Calculated properties

r²SCAN+rVV10 run on HfSnS2Se2 in Cm (remark: without LO-TO splitting) finished: highest zone-center phonon frequency = 316 cm-1